Computed values

r2SCAN+rVV10 predicts that H2O adsorbed on a full inhibitor layer of CF3COOH (bound by CF3COOH + OH* → C2O2F3* + H2O; 4.2 per nm²) on amorphous HfO2 with 6.7 OH/nm² (1.19 nm² cell) (remark: one patch of a glass that a learned potential made) has a minimum interatomic distance between O of the adsorbed molecule and Hf of the substrate surface of 2.30 Å, a minimum interatomic distance between H of the adsorbed molecule and O of the substrate surface of 1.74 Å, a maximum relative elongation of the molecule's O–H bonds on adsorption of 3 % and a net Bader charge on the adsorbed molecule of 0.01 e.